compound & space group & case & functional & elastic constant C33 [GPa] & elastic constant C44 [GPa] & Poisson's ratio (Hill average) & longitudinal speed of sound in a polycrystal [km/s] & transverse speed of sound in a polycrystal [km/s] & elastic Debye temperature [K] \\
\hline
hexagonal RbAlPH & No. 186 & - & DFT (PBEsol) & 56.86 & 25.60 & 0.236 & 5.181 & 3.046 & 362.6 \\
AlGaSe5 & I-4 & - & hybrid DFT (HSE06) & 90.01 & 18.09 & 0.105 & 3.285 & 2.183 & 241.8 \\
tetragonal Sc$_{8}$Zr$_{2}$MgZn & No. 139 & - & DFT (PBEsol) & 79.79 & 53.79 & 0.288 & 5.170 & 2.821 & 333.5 \\
rhombohedral CsLi2RhCl6 & #148 & - & DFT (PBEsol) & 28.53 & 4.88 & 0.286 & 3.129 & 1.712 & 190.6 \\
cristobalite-type boron phosphate & - & at 12 GPa & DFT (r2SCAN) & 257.0 & 110.0 & 0.214 & 8.149 & 4.918 & 777.9 \\
tetragonal W$_{2}$IrNiCu$_{2}$Al$_{2}$ & No. 115 & - & DFT (PBEsol) & 244.1 & 104.5 & 0.402 & 4.803 & 1.941 & 275.7 \\
hexagonal Ti$_{2}$HfC & No. 194 & - & hybrid DFT (HSE06) & 247.0 & 65.39 & 0.262 & 5.704 & 3.241 & 432.6 \\
tetragonal Y$_{2}$HfGa$_{5}$ & No. 107 & - & DFT (PBEsol) & 152.4 & 29.85 & 0.314 & 4.249 & 2.211 & 274.6 \\